DFT results

With r2SCAN, we obtain for gamma-copper iodide a formation energy of -0.31 eV/atom. Experimentally, it has a formation enthalpy of -67.8 kJ/mol (marshite, 298 K).